a-InGaZnO4 (cooling rate 3 K/ps), Zn atom (bonded to 4 O at 1.92 to 2.06 Å), defect-free, quenched sample 5 / LAK on r2SCAN geometries (remark: such values missed their lab check; a learned potential made the glass) / quadrupole coupling C_Q of ⁶⁷Zn: 25.2 MHz